Computed values

F on N's site with added H near the interface of Si3N4 on the polar faces of GaN (3.2 Å inside GaN from interface 1, Si3N4/GaN on the (0001) Ga face) was studied in HSE06 (remark: one site in one model; its depth differs with its charge), where its total spin magnetization in charge state +3 equals 0.00 μ_B.

Within r2SCAN on HSE06 geometries, the C_{O}-Mg_{Hf} associate in ferroelectric orthorhombic HfO2 (charge +1, spin 1/2, on the O site with 3 Hf at a mean 2.10 Å, about C1 symmetry, nucleus: O with 1 Mg at 2.03 Å and 3 Hf at 2.14 to 2.22 Å, 3.21 Å from the atom with the most spin) (remark: the electron may be partly the host's own) is found to have a ¹⁷O quadrupolar coupling constant C_Q of 1.48 MHz and a site spin magnetisation (Voronoi-cell integration) of 0.019 electrons.

Within ωB97M-V/SMD//B3LYP-D4, aqueous-phase scission of the germanium–oxygen bond in Ge(OH)3-OGe(OH)3 (a molecular model for GeO2) by the F⁻ ion (4 added explicit waters, c(etchant) = 1 mol/L, along the associative path) (remark: this method missed its lab check; the change with temperature is unreliable) is found to have a Gibbs free energy of activation ΔG‡ at 80 °C for the greatest climb from the reactants or any previously reached minimum of 61.6 kJ/mol and a log10 of the per-bond transition state theory rate in s⁻¹ at 80 °C in 1 M etchant of 3.8.

Within LAK on r2SCAN geometries, a Zn atom (bonded to 4 O at 1.90 to 2.11 Å) in amorphous InZnO_x (In/Zn = 2/1) (quenched sample no. 7, free of defects) (remark: such values missed their lab check; a learned potential made the glass; the sign means little, as η is near 1) is found to have a ⁶⁷Zn NQCC (C_Q) of 22.7 MHz.

Within rev-vdW-DF2//r2SCAN+rVV10, the reaction O-Si(OEt)3* + N2H4 → O-Si(OEt)2(NHNH2)* + EtOH (co-reactant's ligand exchange; following O-H* + Si(OEt)4 → O-Si(OEt)3* + EtOH; the grafted Si is bonded to one O of the surface) on (101) face of α-cristobalite (SiO2) bearing 4.9 single silanols (≡Si–OH) per square nanometre (in-plane supercell area of 1.63 nm²) (remark: r2SCAN+rVV10 missed its lab check on barriers; a higher saddle may lie on the way) is found to have an intrinsic activation energy (adsorbed state to transition state) of 1.25 eV, an energy of the transition state with respect to the infinitely separated reactants of 0.38 eV, a reverse activation barrier E_a,r with respect to the adsorbed products of 0.47 eV and an overall activation energy (maximum energy increase from any state to any later state, including desorption) of 1.38 eV.

Within rev-vdW-DF2, the reaction Pt(CH3)2(CO)2* → Pt(CH3)2(CO)* + CO* on Si-terminated PtSi(011) (axes b < a < c) precovered with 17.7 Pt per nm² (in-plane cell area 1.58 nm²) (remark: this method missed its lab check on clean surfaces' barriers; the clean surface's value is doubtful) is found to have a transition-state destabilisation relative to the clean surface, both energies referenced to the gas (positive = less stable) of -1.56 eV.

Within r2SCAN-D4/SMD//B3LYP-D4, the aqueous cleavage of the Y-O bond of Y(OH)2(H2O)-OY(OH)2(H2O) (a cluster model of Y2O3) by HF (3 further explicit waters, etchant at 1 mol/L, a path on which the metal first binds the new group) (remark: this method missed its lab check; the change with temperature is unreliable; the metal has fewer neighbors than in many solids, so may react far more easily than its film; the metal may hold too few waters; ωB97M-V's barriers on metals are below measured ones; forms with a further bridge, which can be much lower, were left out) is found to have a log10 of the per-bond transition state theory rate in s⁻¹ at 80 °C in 1 M etchant of 7.2.

atomic H on the ferromagnetic Ni(100) surface (1.8 H atoms/nm², most stable site) was studied in rev-vdW-DF2, where its lowest of the three vibrational frequencies of H (host atoms fixed) equals 506 cm^-1, its ν_mid(H) (middle of 3 modes, fixed host) equals 520 cm^-1 and its highest of three vibrational eigenfrequencies with only the H atom free to move equals 742 cm^-1.

Cl on O's site next to Li on Ga's site in β-Ga2O3 [C2/m] (charge 0, spin 1/2, on the Ga site with 4 O at a mean 1.84 Å and the O site with 3 Ga at a mean 1.91 Å, about C1 symmetry, nucleus: O with 3 Ga at 1.86 to 2.02 Å, 2.45 Å from the atom with the most spin) was studied in HSE06, where its ¹⁷O HFC principal value A_ii (lowest in magnitude) equals -11.7 MHz, its ¹⁷O principal hyperfine coupling constant (middle by magnitude) equals -11.7 MHz, its largest-magnitude principal value of the ¹⁷O hyperfine tensor equals -94.3 MHz and its core-polarization contribution to the ¹⁷O isotropic hyperfine coupling constant equals 23.4 MHz.

Within r2SCAN on HSE06 geometries, the Be_{B}-C_{B} associate in h-BN (at the measured lattice, charge -1, spin 1/2, about Cs symmetry, nucleus: Be with 3 N at 1.55 to 1.56 Å, part of the defect, 2.53 Å from the atom with the most spin) is found to have an isotropic hyperfine coupling constant for ⁹Be of -0.21 MHz, a dipolar hyperfine coupling constant T of ⁹Be (A∥ = a_iso + 2T) of -0.22 MHz, a C_Q(⁹Be) of 2.28 MHz and a site spin magnetisation (Voronoi-cell integration) of 0.012 electrons.

Within PBEsol + Landauer transport, W replacing Si at the (131) twin boundary of C54-type TiSi2 (2.74 solute atoms per nm², with a the shortest axis and c the longest) (remark: the same calculation in r2SCAN missed its lab check on pure metals' clean boundaries; may not be converged) is found to have a RA_doped − RA_clean of 0.35 fΩ m², a resistance-area product of 2.27 fΩ m², a ⟨R⟩, average electron reflection probability of 58.6 % and a conductance per area from the Landauer formula of 0.2579 ×10¹⁵ S/m².

Within HSE06 on r2SCAN geometries, interstitial Fe in amorphous HfO2 (q = +3, E_F = E_g/2 above the VBM, average of the lowest-energy sites of all cells) (remark: not checked against measurements; a learned potential made the glass; the glass settled further in some cells) is found to have a solution energy with a gas-phase Fe atom as reference of -3.34 eV.

Within rev-vdW-DF2, an adlayer of MeCp on Al-terminated D023-ZrAl3(110) (in-plane cell area 2.45 nm²) (remark: lies above a mixture of thinner and denser layers in rev-vdW-DF2) is found to have a work function Φ at 3.3 nm⁻² of 3.83 eV and a Δq_Bader per adsorbate (mean, negative for electron gain) at 3.3 nm⁻² of -0.77 e.

Within r2SCAN+rVV10, indium-doped wurtzite Zn0.67Mg0.33O (12.5% of the cation sites) with 6.25% compensating cation vacancies (stress-free, Zn23Mg16In6O48 SQS supercell, one configuration) is found to have a cell volume normalized per cation site of 23.82 Å3, a c-to-a ratio of 1.477 and a mean internal coordinate u of 0.4285.

Within dielectric-dependent r2SCAN hybrid on r2SCAN geometries, N substituting for Si at the Si core of a 90° Shockley partial in SiC [F-43m, no. 216] (Burgers vector 1/6⟨112⟩, line along ⟨110⟩, glide plane (111), core structure: glide set, with the double-period reconstruction, one defect per 12.3 Å of line) (remark: the same calculation in r2SCAN missed its lab check in Si; the core shifts or is rebuilt, so it depends on the defects' spacing) is found to have an E_b to the dislocation (q = +1, E_b > 0 attractive) of 2.99 eV.

wurtzite GaN with 25% Be and 25% Sn on the cation sublattice (cell relaxed to zero stress, single Ga24Be12Sn12N48 SQS, all units switched together via the layered hexagonal phase) was studied in HSE06 on r2SCAN+rVV10 geometries (remark: not checked against measurements), where its ΔE_sw (switching barrier) equals 354.0 meV per formula unit.

Within r2SCAN+rVV10//rev-vdW-DF2, Al(CH3)3Cl* → Al(CH3)2Cl* + CH3* on the Al/Cu-terminated η2-CuAl(001) surface, indexed with b < c < a (remark: the same calculation in rev-vdW-DF2 missed its lab check; further bonds break past the saddle) is found to have an E_TS − E_IS, with the adsorbed reactant as initial state of 0.09 eV.

Within LAK on r2SCAN geometries, an O atom (bonded to 2 Ga and 1 Zn; 2.54 Å from the defect) at an O vacancy holding one H (charge -1; as H on metal; the missing O was bonded to 1 Ga and 3 Zn; nearest metals Ga at 1.6 Å, Zn at 1.8 Å, Zn at 2.1 Å, Zn at 2.7 Å and Ga at 3.2 Å) in amorphous Ga-Zn oxide (Ga:Zn = 1:5) (remark: such values missed their lab check; a learned potential made the glass; metals trap two of the electrons, and in HSE06 such forms are almost never as stable as charge +1) is found to have a ¹⁷O quadrupolar coupling constant C_Q of 4.35 MHz.

Cu replacing Al at the coincidence heterointerface of RuAl(110) and the N-terminated (111) face of TiN (one solute per 1.64 nm² of interface, lattice-matched at 13:21 surface cells with a 11.3° twist, mismatch strain of 1.7% and -1.2% taken up by TiN) was studied in PBEsol (remark: not checked against measurements; an idealized interface, with no sites tried inside the TiN), where its solute binding energy at the most stable site relative to a substitutional site in bulk RuAl, negative if bound equals -0.18 eV.

Within LAK on r2SCAN geometries, an In atom (bonded to 6 O at 2.11 to 2.59 Å) in amorphous In2O3 (quenched sample no. 5, free of defects) (remark: such values missed their lab check, which had only other elements; a learned potential made the glass) is found to have a ¹¹⁵In nuclear quadrupole coupling constant (C_Q) of -207 MHz.

Within ωB97M-V/SMD//B3LYP-D4, Si–O bond cleavage by H3PO4 in the low-k organosilicate cluster model Si(CH3)(OH)2-OSiH3 in aqueous solution (etchant 1 mol dm⁻³, 1 additional explicit solvent water, associative mechanism) (remark: this method missed its lab check) is found to have a Gibbs free energy of activation ΔG‡ at 25 °C for the greatest climb from the reactants or any previously reached minimum of 90.6 kJ/mol, a log10 of the per-bond transition state theory rate in s⁻¹ at 25 °C in 1 M etchant of -3.1 and a log_10 of the per-bond second-order Eyring rate constant (M⁻¹ s⁻¹) at 25 °C in the dilute limit of -3.1.

Within PBEsol, wurtzite GaN with 8.33% Mg and 8.33% Hf on the cation sublattice ((0001)-oriented film at 0% epitaxial strain, biaxial, one Ga40Mg4Hf4N48 special quasirandom structure, uniform switching through the hexagonal layered (h-BN-type) phase) (remark: the same calculation in r2SCAN+rVV10 missed its lab check; real films switch at far lower fields) is found to have a homogeneous-switching coercive field from the path's steepest slope, forward of 33.6 MV/cm and an intrinsic coercive field from the maximum slope of the switching path, backward of 33.6 MV/cm.

t-phase ZrO2 (space group P42/nmc) with 6.25 cation% Y and 3.12 cation% W (stress-free, Zr29Y2WO64 SQS supercell, one configuration) was studied in r²SCAN (remark: the same calculation in r2SCAN+rVV10 missed its lab check), where its mean static dielectric constant at fixed strain equals 45.4, its lowest principal clamped static permittivity ε^S equals 22.1, its middle eigenvalue of the static dielectric tensor at fixed strain equals 49.9 and its highest principal static relative permittivity at constant strain equals 64.2.

Within r2SCAN on r2SCAN+rVV10 geometries, a Si atom (in Cl3Si; bonded to 3 Cl, and to 2 Ru of the surface) of the adsorbed product of the step Si2Cl6 → SiCl3* + SiCl3* (SiCl3 = trichlorosilyl) on Ru(0001), with a quarter layer of O in hcp hollows (2×2) (coverage 0.99 per nm²) (remark: the product may have lower forms) is found to have a net Bader charge of the silicon atom in the ground state of 2.17 e, a Bader charge on core-ionised Si, counting the hole's positive charge of 1.39 e and a Bader electron gain ΔN of the adsorbate in response to core ionization (overestimates the transferred charge) of 1.10.

Within r²SCAN, a Cu dopant on a Dy site in C-type dysprosium oxide (on the 8a site with 6 O neighbours at a mean 2.28 Å) is found to have a Bader charge on Cu for defect charge state q = +2 of 1.47 e, a Bader charge on Cu for defect charge state q = +1 of 1.41 e, a Bader charge on Cu for defect charge state q = 0 of 1.37 e, a Bader charge on Cu for defect charge state q = -1 of 1.19 e and a Bader charge on Cu for defect charge state q = -2 of 0.60 e.

Within HSE06 on r2SCAN geometries, an extra Sc atom in organosilicate glass (SiCOH) with one methyl group to each Si (mean over cells' lowest sites) (remark: not checked against measurements; the glass is a bond-switching model) is found to have a trap level E_t − E_v (+1/+2) of 2.42 eV and a trap level E_t − E_v (0/+1) of 5.35 eV.

Within PBEsol on HSE06 geometries, the Mg_{Al}-Mg_{Al} associate in α-Al2O3 [R-3c, no. 167] (charge +1, spin 3/2, about C1 symmetry, nucleus: O with 4 Al at 1.87 to 2.04 Å, 2.49 Å from the atom with the most spin) (remark: the ground state is unsure) is found to have a ¹⁷O isotropic hyperfine coupling constant of -3.57 MHz, an A_dip(¹⁷O) (A∥ = A_iso + 2A_dip) of -8.89 MHz, a ¹⁷O quadrupolar coupling constant C_Q of -1.12 MHz and a site spin magnetisation (Voronoi-cell integration) of 0.167 electrons.

the reaction NH2* + O* → NH* + OH* on Ir(100) was studied in harmonic transition-state theory on optB88-vdW//rev-vdW-DF2 (remark: the same calculation in rev-vdW-DF2 missed its lab check on barriers; a lower minimum lies just before the saddle), where its log10 of the forward rate constant in s⁻¹ at 200 °C, per site at unit coverages equals 10.1, its log10 of the forward rate constant in s⁻¹ at 300 °C, per site at unit coverages equals 10.5 and its log10 of the forward rate constant in s⁻¹ at 400 °C, per site at unit coverages equals 10.8.

O vacancy with 2 added H atoms near the amorphous SiO2/amorphous InGaZnO4 interface (6.3 Å deep in a-InGaZnO4, measured from interface 2) was studied in r²SCAN (remark: one site in one model; an unsure charge correction; a lower structure may be missing; includes a wider rearrangement of the stack; its depth differs with its charge; not checked against measurements), where its total energy gain from adding 2 free H atoms, charge state +2 throughout equals 5.29 eV.

The etch reaction SrF2(s) + HCOOH(g) → SrF(HCOO)(g) + HF(g) of bulk SrF2 [Fm-3m] was studied in r2SCAN+rVV10, where its net reaction energy per atom removed equals 4.22 eV.

An ordered monolayer of the carboxylic acid C19H38O2 (R-COOH → RCOO* + ½ H2, R = octadecyl) on Re(0001) (clean surface) (5.08 molecules/nm², 1 per cell) was studied in BEEF-vdW on rev-vdW-DF2 geometries (remark: not checked against measurements), where its average reaction energy per adsorbate (uncoated surface and gas as reference, negative = favourable) equals -2.06 eV and its substrate work function before coating equals 5.23 eV.

Within HSE06 on r2SCAN geometries, an O atom (bonded to 4 In; 2.48 Å from the defect) at an O vacancy (charge +2; the missing O was bonded to 4 In; nearest metals In at 2.2 Å, In at 2.4 Å, In at 2.7 Å, In at 2.7 Å and In at 3.3 Å) in amorphous In-Ga oxide (In:Ga = 3:1) (remark: such values missed their lab check; a learned potential made the glass; includes a lasting rearrangement of the glass) is found to have a ¹⁷O quadrupolar coupling constant C_Q of 1.62 MHz.